{"formula": "fivefold-coordinated site on the α-AlF₃ (011̄2) surface", "case": "ligand transfer F* + SiCl4 → Cl* + SiFCl3, which hands Cl to a top Al atom (originally bonded to 5 F; already with 1 Cl in place of as many F), 1.92 nm² surface cell", "xc": "ωB97M-V//r²SCAN+rVV10", "remark": "not checked against measurements; other bonds change too; the ligand ends on another atom", "overall reaction energy, separated reactants to separated products [eV]": -0.22, "reaction energy of the product desorption step [eV]": 0.16}
{"formula": "elementary step RhCl(PF3)* + * → Rh(PF3)* + Cl* on Rh(100)", "xc": "optB88-vdW//rev-vdW-DF2", "remark": "this method puts whole depositions too far uphill; a ligand is bound by another atom than usual", "ΔE_rxn (species adsorbed separately) [eV]": -0.16}
{"formula": "the reaction Al(CH3)3* → Al(CH3)2* + CH3* on Al/Ir-terminated IrAl(110) precovered with 2.9 CH2CHCH2 per nm²", "case": "1.02 nm² cell", "xc": "optB88-vdW//rev-vdW-DF2", "remark": "this method puts whole depositions too far uphill; a bond is so stretched that an adsorbate may be little more than its pieces; an adsorbed state may be short-lived; it may split as it lands", "ΔE_rxn (species adsorbed separately) [eV]": -0.58}
{"formula": "H-free amorphous silicon oxycarbide with 9 at.% C (Si₄₂C₁₀O₆₄ model)", "case": "reaction Si-O + HBr → Si-Br + H-O of one molecule with one Si-O bond, one site picked for a low-lying TS, d(Si–O) = 1.68 Å, ∠Si–O–Si = 125°, attacked Si bound to 3 O + 1 C, leaving O to 2 Si", "xc": "r²SCAN on r²SCAN+rVV10 geometries", "remark": "the same calculation in r2SCAN+rVV10 missed its lab check on reaction energies; the glass is a bond-switching model", "net reaction energy E_rxn (reference: molecule in vacuum and empty glass matrix, negative values favorable) [eV]": -0.63}
{"formula": "bare monoclinic HfO2(-111)", "case": "reaction MoCl5 → MoCl4* + Cl* (dissociative adsorption), 1.31 nm² cell", "xc": "r²SCAN+rVV10", "remark": "not checked against measurements; the product has a lower form", "reaction energy ΔE, separated reactants → product [eV]": -3.83}
{"formula": "*SiI₂OH → *SiIOH + *I on Mo₅Si₃(110) (Si-terminated)", "xc": "r²SCAN+rVV10//rev-vdW-DF2", "remark": "not checked against measurements", "ΔE_rxn (species adsorbed separately) [eV]": -0.91}
{"formula": "decomposition of surface-bound Si₃H₈ to surface-bound SiH₃SiHSiH₃ and H on Si-terminated PtSi(011) (b < a < c) bearing an Cl precoverage of 6.3 per nm²", "case": "surface cell area 1.58 nm²", "xc": "r²SCAN+rVV10//rev-vdW-DF2", "remark": "not checked against measurements; the surface itself rearranges", "ΔE_rxn (species adsorbed separately) [eV]": 0.10}
{"formula": "bare β-Ga2O3(010)", "case": "reaction TiCl4 → TiCl3* + Cl* (dissociative adsorption), 1.37 nm² cell", "xc": "ωB97M-V//r²SCAN+rVV10", "remark": "not checked against measurements; other bonds change too", "reaction energy ΔE, separated reactants → product [eV]": -4.04}
{"formula": "SiHCl₃(ads) → SiCl₃(ads) + H(ads) on tetragonal WSi₂(112) (Si termination, Si precoverage 14.5 nm⁻²)", "case": "surface cell area 1.24 nm²", "xc": "RPBE//rev-vdW-DF2", "remark": "not checked against measurements; an adsorbed state may be short-lived; the surface itself rearranges; the search may have missed a lower arrangement of the layer", "ΔE_rxn (species adsorbed separately) [eV]": -1.42}
{"formula": "Ir(CH₂CHCH₂)* → Ir* + CH₂CHCH₂* on the Ir(100) surface", "xc": "rev-vdW-DF2", "remark": "this method puts whole depositions too far uphill", "ΔE_rxn (species adsorbed separately) [eV]": -0.02}
{"formula": "formation of Ta(CH₃OH)(NH)* from Ta(CH₃O)(NH₂)* on the N-terminated (101̄1) facet of ε-phase TaN", "xc": "r²SCAN+rVV10//rev-vdW-DF2", "remark": "this method puts whole depositions too far uphill", "ΔE_rxn (species adsorbed separately) [eV]": 1.20}
{"formula": "AlN(101̄0) with coadsorbed NH₂ (one on each surface Al) and H (one on each surface N)", "case": "etch step *Al + *NH2 + HCl(g) → *Al-Cl + NH3(g) (HCl turning NH2 into NH3; once the site has reacted with 1 HCl), 0.93 nm² surface cell", "xc": "r²SCAN+rVV10", "remark": "not checked against measurements; includes the relief of any strain from the step before", "overall reaction energy (isolated reactants to isolated products) [eV]": 0.71, "energy of reaction from infinitely separated reactants to surface-bound products prior to desorption [eV]": 2.67}
{"formula": "reaction AlH2(Cp)* → AlH2* + (Cp)* on Al-terminated D023-ZrAl3(110)", "xc": "RPBE//rev-vdW-DF2", "remark": "this method puts whole depositions too far uphill", "ΔE_rxn (species adsorbed separately) [eV]": 0.34}
{"formula": "hydroxylated α-Al2O3(0001), with 15.3 bridging OH per nm²", "case": "reaction O-H* + O-W(NtBu)2(NMe2)* → (O)2W(NtBu)2* + HNMe2 (later ligand exchange; following O-H* + W(NtBu)2(NMe2)2 → O-W(NtBu)2(NMe2)* + HNMe2; the grafted W is bonded to one O and two OH of the surface), 1.37 nm² cell", "xc": "RPBE//r²SCAN+rVV10", "remark": "not checked against measurements", "ΔEr (to separated products, best site found) [eV]": -0.35, "reaction energy with the products still adsorbed [eV]": 0.04}
{"formula": "reaction cyclo[C(CH3)N(CH3)SiN(CH3)]* → SiN(C(CH3)(NCH3))(CH3)* on Ni/Si-terminated NiSi(010) (axes b < a < c)", "xc": "r²SCAN+rVV10//rev-vdW-DF2", "remark": "not checked against measurements", "ΔE_rxn (species adsorbed separately) [eV]": -0.55}
{"formula": "otherwise bare GaAs(110)", "case": "reaction H* + H* → H2(g) (recombinative desorption) at two bonded surface atoms (In-H and As-H), 1.35 nm² surface cell", "xc": "RPBE//r²SCAN+rVV10", "remark": "not checked against measurements", "net reaction energy to the desorbed, separated products [eV]": -0.32, "reaction energy with products still adsorbed [eV]": -0.26, "E_des (product) [eV]": -0.06}
{"formula": "Y₂O₃ (amorphous)", "case": "reaction Y-O + NH3 → Y-NH2 + H-O of one molecule with one Y-O bond, at one 2.33 Å Y–O bond chosen for a low-energy product, with the attacked Y bonded to 7 O and the leaving O bonded to 4 Y at 103°, 132° and 139° to the bond", "xc": "r²SCAN+rVV10", "remark": "this method missed its lab check on reaction energies; a learned potential made the glass; other bonds change too; the search is unsure in glasses with a metal; includes a lasting rearrangement of the glass", "net reaction energy E_rxn (reference: molecule in vacuum and empty glass matrix, negative values favorable) [eV]": -0.62}
{"formula": "dissociation step *CHCCHCHC → *CCHCHC + *CH on the (111) facet of Pt", "xc": "rev-vdW-DF2", "remark": "not checked against measurements", "ΔE_rxn (species adsorbed separately) [eV]": -0.34}
{"formula": "surface reaction CH₃CH(CH₃)NCHCH₃* → CH₃CH(CH₃)NCCH₃* + H* over θ-CuAl₂(101) (Al/Cu termination)", "xc": "RPBE//rev-vdW-DF2", "remark": "not checked against measurements", "ΔE_rxn (species adsorbed separately) [eV]": 0.00}
{"formula": "reaction Hf(CH3O)(MeCp)2* → Hf(MeCp)2* + CH3O* on Hf/N-terminated HfN(100)", "xc": "optB88-vdW//rev-vdW-DF2", "remark": "this method puts whole depositions too far uphill", "ΔE_rxn (species adsorbed separately) [eV]": 0.33}
{"formula": "*Al(CH₃)F → *Al(CH₃) + *F on NiAl(100) (Al-terminated)", "xc": "r²SCAN+rVV10//rev-vdW-DF2", "remark": "this method puts whole depositions too far uphill", "ΔE_rxn (species adsorbed separately) [eV]": -0.36}
{"formula": "α-cristobalite SiO2(101) with 4.9 single silanols per nm²", "case": "reaction Zn-O-H* + SiH(NMe2)3 → Zn-O-SiH(NMe2)2* + HNMe2 (next cycle's ligand exchange; following O-H* + ZnMe2 → O-ZnMe* + CH4 and then O-ZnMe* + H2O → O-Zn(OH)* + CH4; the grafted Zn is bonded to one O and one OH of the surface), 1.63 nm² cell", "xc": "RPBE//r²SCAN+rVV10", "remark": "not checked against measurements; the reference surface relaxed to a lower form", "overall reaction energy ΔE (isolated reactants → isolated products) [eV]": -0.57, "reaction energy from separated reactants to separated products at the most favorable site found [eV]": -0.39}
{"formula": "reaction CCHCHCHCHC* → 2 CHCHC* on Si/Ti-terminated C54-TiSi2(131) (axes a < b < c)", "xc": "RPBE//rev-vdW-DF2", "remark": "not checked against measurements", "ΔE_rxn (species adsorbed separately) [eV]": -0.24}
{"formula": "decomposition Ni(CH₂CHCH₂)₂* → Ni(CH₂CHCH₂)(CH₂CHCH)* + H* over Ni-terminated δ-Ni₂Si(100), indexed with b < a < c", "xc": "r²SCAN+rVV10//rev-vdW-DF2", "remark": "this method puts whole depositions too far uphill", "ΔE_rxn (species adsorbed separately) [eV]": 0.25}